Within transition-state theory on HSE06-D3(BJ)//r²SCAN+rVV10 with a ωB97M-V cluster correction, the etch step (*O)3Si(OH) + HF(g) → (*O)2SiF(OH) + *OH (HF breaking the Si-O back bond) on amorphous SiO2 with 1.4 free OH per nm² (at the Si that starts bonded to O at 1.62, O at 1.63, O at 1.65 and O at 1.66 Å, whose 1.66 Å bond breaks, 1.45 nm² cell) (remark: r2SCAN+rVV10 missed its lab check on barriers; one patch of a glass that a learned potential made; one site of one small amorphous model; the surface is metastable, as it has a lower form) is found to have a log10 of the rate constant of crossing the barrier in s⁻¹ (from the adsorbed state, 25 °C) of -1.3, a log10 of the rate constant of crossing the barrier in s⁻¹ (from the adsorbed state, 250 °C) of 4.3 and a log10 of the rate constant of crossing the barrier in s⁻¹ (from the adsorbed state, 600 °C) of 7.2.
The reaction Al-N-H* + SiH2Cl2 → Al-N-SiH2Cl* + HCl (next cycle's ligand exchange; following N-H* + AlMe3 → N-AlMe2* + CH4 and then N-AlMe2* + NH3 → N-AlMe(NH2)* + CH4 and then N-AlMe(NH2)* + NH3 → N-Al(NH2)2* + CH4; the grafted Al is bonded to one N and two NH2 of the surface) on (0001) surface of β-Si3N4 covered with NH2 (6.0 nm⁻²) and NH (6.0 nm⁻²) (1.50 nm² supercell) was studied in transition-state theory on rev-vdW-DF2//r²SCAN+rVV10 (remark: r2SCAN+rVV10 missed its lab check on barriers; the products lie above the transition state), where its log10 of the rate constant of crossing the barrier in s⁻¹ (from the adsorbed state, 100 °C) equals 6.2, its log10 of the rate constant of crossing the barrier in s⁻¹ (from the adsorbed state, 200 °C) equals 7.4, its log10 of the rate constant of crossing the barrier in s⁻¹ (from the adsorbed state, 300 °C) equals 8.2 and its log10 of the rate constant of crossing the barrier in s⁻¹ (from the adsorbed state, 400 °C) equals 8.7.